{"formula": "4H-silicon carbide", "case": "B(Si), 4H polytype, Si(h) site, q = -1, no phonon-carrier scattering, defect concentration 1×10²⁰ cm⁻³, directionally averaged", "xc": "r2SCAN + T-matrix and Boltzmann transport", "remark": "this method missed its lab check on dopants that give free carriers; the defect's scattering is probably a little low", "lattice thermal conductivity suppression (1 − κL/κL,0) at 300 K [%]": 15, "added lattice thermal resistivity Δ(1/κL) at 300 K [m K/kW]": 0.42}
{"formula": "corundum (aluminum oxide)", "case": "C(O), charge state +4, off-site C (interstitial–vacancy-like), free-carrier scattering neglected, defect concentration 1×10²⁰ cm⁻³, directionally averaged", "xc": "HSE06 (partly with r2SCAN force constants) + T-matrix and Boltzmann transport", "remark": "the same calculation in r2SCAN missed its lab check on dopants that give free carriers; the defect's scattering is probably a little low", "lattice thermal conductivity suppression (1 − κL/κL,0) at 300 K [%]": 35, "added lattice thermal resistivity Δ(1/κL) at 300 K [m K/kW]": 14}
{"formula": "rock-salt magnesia", "case": "Ca(Mg), neutral charge state, defect density 1×10²⁰ cm⁻³", "xc": "PBEsol (partly with r2SCAN force constants) + T-matrix and Boltzmann transport", "remark": "the same calculation in r2SCAN missed its lab check", "lattice thermal conductivity suppression (1 − κL/κL,0) at 300 K [%]": 11, "added lattice thermal resistivity Δ(1/κL) at 300 K [m K/kW]": 2.4}
{"formula": "indium gallium zinc oxide", "sg": "R3m", "case": "Nb(Zn), ordered cell, q = +3, no phonon-electron scattering, n_def = 1e20 cm⁻³, isotropic average", "xc": "r2SCAN + T-matrix and Boltzmann transport", "remark": "this method missed its lab check on dopants that give free carriers; the defect's scattering is probably a little low; the real, disordered material conducts heat much less well; probably a little high, from the phonon mesh", "lattice thermal conductivity suppression (1 − κL/κL,0) at 300 K [%]": 29, "added lattice thermal resistivity Δ(1/κL) at 300 K [m K/kW]": 16}
{"formula": "bixbyite In2O3", "sg": "Ia-3", "case": "Y on In's site, C2-symmetric In site, neutral, 1e20 defects/cm³", "xc": "PBEsol (partly with r2SCAN force constants) + T-matrix and Boltzmann transport", "remark": "the same calculation in r2SCAN missed its lab check", "lattice thermal conductivity suppression (1 − κL/κL,0) at 300 K [%]": 1.2, "added lattice thermal resistivity Δ(1/κL) at 300 K [m K/kW]": 0.98}
{"formula": "monoclinic ZrO2", "sg": "P21/c", "case": "Al on Zr's site, charge -1, no free-carrier scattering, 1e20 defects/cm³, averaged over directions", "xc": "HSE06 (partly with r2SCAN force constants) + T-matrix and Boltzmann transport", "remark": "the same calculation in r2SCAN missed its lab check on dopants that give free carriers; the defect's scattering is probably a little low; the host's anharmonic force constants fit less well than usual", "lattice thermal conductivity suppression (1 − κL/κL,0) at 300 K [%]": 13, "added lattice thermal resistivity Δ(1/κL) at 300 K [m K/kW]": 13}
{"formula": "hexagonal gallium(III) nitride", "case": "B(i), q = +3, defect density 1×10²⁰ cm⁻³, without phonon-carrier scattering, orientational average", "xc": "HSE06 (partly with r2SCAN force constants) + T-matrix and Boltzmann transport", "remark": "the same calculation in r2SCAN missed its lab check on dopants that give free carriers; the defect's scattering is probably a little low; from a small supercell, whose images affect the defect strongly", "lattice thermal conductivity suppression (1 − κL/κL,0) at 300 K [%]": 71, "added lattice thermal resistivity Δ(1/κL) at 300 K [m K/kW]": 10}
{"formula": "zinc-blende InAs", "sg": "F-43m", "case": "Y on In's site, neutral, 1e20 defects/cm³", "xc": "r2SCAN + T-matrix and Boltzmann transport", "remark": "this method missed its lab check; the host's gap nearly or wholly closes in this functional", "lattice thermal conductivity suppression (1 − κL/κL,0) at 300 K [%]": 44, "added lattice thermal resistivity Δ(1/κL) at 300 K [m K/kW]": 32}
{"formula": "c-boron phosphide", "case": "Ti(B), off-centre Ti configuration, q = +1, n_def = 1 × 10^20 cm^-3, phonon–electron scattering omitted", "xc": "HSE06 (partly with r2SCAN force constants) + T-matrix and Boltzmann transport", "remark": "the same calculation in r2SCAN missed its lab check on dopants that give free carriers; from a small supercell, whose images affect the defect strongly", "lattice thermal conductivity suppression (1 − κL/κL,0) at 300 K [%]": 70, "added lattice thermal resistivity Δ(1/κL) at 300 K [m K/kW]": 4.4}
{"formula": "alpha-germanium", "case": "Se(Ge), defect charge +1, spin moment 1 μB, 1×10²⁰ defects per cm³, phonon-electron scattering not included", "xc": "r2SCAN + T-matrix and Boltzmann transport", "remark": "this method missed its lab check on dopants that give free carriers; leaves out scattering by the defect's spin or reorientation; sensitive to a small gap between the defect's levels", "lattice thermal conductivity suppression (1 − κL/κL,0) at 300 K [%]": 39, "added lattice thermal resistivity Δ(1/κL) at 300 K [m K/kW]": 11}
{"formula": "α-gallium(III) oxide", "case": "P(Ga), q = +2, defect density 1×10²⁰ cm⁻³, without phonon-carrier scattering, orientational average", "xc": "PBEsol (partly with r2SCAN force constants) + T-matrix and Boltzmann transport", "remark": "the same calculation in r2SCAN missed its lab check on dopants that give free carriers; the defect's scattering is probably a little low", "lattice thermal conductivity suppression (1 − κL/κL,0) at 300 K [%]": 8.0, "added lattice thermal resistivity Δ(1/κL) at 300 K [m K/kW]": 5.7}
{"formula": "ZB gallium(III) arsenide", "case": "Mo(Ga), defect density 1e20 cm-3, +1 charge state, 2 unpaired spins, electron-phonon scattering not included", "xc": "r2SCAN + T-matrix and Boltzmann transport", "remark": "this method missed its lab check on dopants that give free carriers; the defect's scattering is probably a little low; leaves out scattering by the defect's spin or reorientation", "lattice thermal conductivity suppression (1 − κL/κL,0) at 300 K [%]": 24, "added lattice thermal resistivity Δ(1/κL) at 300 K [m K/kW]": 7.5}
{"formula": "wurtzite aluminum nitride", "sg": "P6_3mc", "case": "Cd(Al), q = -1, defect density 1×10²⁰ cm⁻³, without phonon-carrier scattering, orientational average", "xc": "PBEsol (partly with r2SCAN force constants) + T-matrix and Boltzmann transport", "remark": "the same calculation in r2SCAN missed its lab check on dopants that give free carriers; the defect's scattering is probably a little low; from a small supercell, whose images affect the defect strongly", "lattice thermal conductivity suppression (1 − κL/κL,0) at 300 K [%]": 61, "added lattice thermal resistivity Δ(1/κL) at 300 K [m K/kW]": 5.1}
{"formula": "beta-silicon nitride", "case": "Nb(Si), q = +1, defect density 1×10²⁰ cm⁻³, without phonon-carrier scattering, orientational average", "xc": "PBEsol (partly with r2SCAN force constants) + T-matrix and Boltzmann transport", "remark": "the same calculation in r2SCAN missed its lab check on dopants that give free carriers; the defect's scattering is probably a little low; may not be converged in the phonon mesh; this method makes the pure crystal's conductivity far too high; a defect's relative effect may be much too large", "lattice thermal conductivity suppression (1 − κL/κL,0) at 300 K [%]": 61}
{"formula": "C", "sg": "Fd-3m", "case": "Cl on C's site, charge -1, 2 unpaired electrons, no free-carrier scattering, 1e20 defects/cm³", "xc": "r2SCAN + T-matrix and Boltzmann transport", "remark": "this method missed its lab check on dopants that give free carriers; leaves out scattering by the defect's spin or reorientation", "lattice thermal conductivity suppression (1 − κL/κL,0) at 300 K [%]": 75, "added lattice thermal resistivity Δ(1/κL) at 300 K [m K/kW]": 1.3}
{"formula": "zinc-blende indium(III) phosphide", "case": "B(P), N_defect = 1e20 cm^-3, charge state -2, free-carrier scattering omitted", "xc": "HSE06 (partly with r2SCAN force constants) + T-matrix and Boltzmann transport", "remark": "the same calculation in r2SCAN missed its lab check on dopants that give free carriers; the defect's scattering is probably a little low", "lattice thermal conductivity suppression (1 − κL/κL,0) at 300 K [%]": 39, "added lattice thermal resistivity Δ(1/κL) at 300 K [m K/kW]": 8.8}
{"formula": "cubic boron nitride", "case": "boron monovacancy (V_B), N_defect = 1e20 cm^-3, charge state -3, free-carrier scattering omitted", "xc": "r2SCAN + T-matrix and Boltzmann transport", "remark": "this method missed its lab check on dopants that give free carriers; the defect's scattering is probably a little low; a lower structure may have been missed; this charge state may not be the stable one", "lattice thermal conductivity suppression (1 − κL/κL,0) at 300 K [%]": 46, "added lattice thermal resistivity Δ(1/κL) at 300 K [m K/kW]": 1.0}